Calculated properties

| Compound | Symmetry | System | Method | Remark | Result |
|---|---|---|---|---|---|
| ordered AlP<sub>0.75</sub>As<sub>0.25</sub> | P-4m2 | Va<sub>As</sub><sup>×</sup>, +1.5% biaxial strain in the (001) plane, 32-atom supercell | r2SCAN | doubtful | net spin moment of the cell 1 μB |
| ordered In<sub>0.875</sub>Ga<sub>0.125</sub>N | P3m1 | Va<sub>In</sub><sup>×</sup> (site 5 of 7), 48 atoms/cell | PBEsol | - | net spin moment of the cell 3.016 μB; largest spin moment on one atom 0.488 μB |